Computed values

InGa3Sb3As7 (R3m) by HISS → computed bandgap energy 0.00 eV
RuNi2Al3 (P-3m1) by MS-PBEl → computed bandgap energy 0.00 eV
α-GaTe by HSE06@PBE → computed bandgap energy 1.54 eV; vs expt.: band gap 1.66 eV (layered, 300 K)
yttrium scandium indium nitride (Y2ScInN4) (Cmmm) by optB88-vdW → computed bandgap energy 0.83 eV